As1 Ga2 N1 in R3m, [11-20], [0001] shear strain component = +1.5%
functional: r2SCAN+D3(BJ)-ATM
density of states within about 0.2 eV of the Fermi level: 0.123 states/eV per atom

RuAg intermetallic in P4/mmm, constrained to the RuIr lattice
functional: r²SCAN
density of states within about 0.2 eV of the Fermi level: 1.421 states/eV per atom
mean Fermi velocity: 3.433 10⁵ m/s

VHfCN in R3m
functional: GGA-PBEsol
density of states within about 0.2 eV of the Fermi level: 0.438 states/eV per atom
mean Fermi velocity: 4.107 10⁵ m/s

B2 TiOs
functional: GGA-PBE
density of states within about 0.2 eV of the Fermi level: 0.192 states/eV per atom
mean Fermi velocity: 7.416 10⁵ m/s
Drude plasma energy (mean over directions): 4.383 eV
resistivity times mean free path, ρλ (mean over directions): 19.72 10⁻¹⁶ Ω m²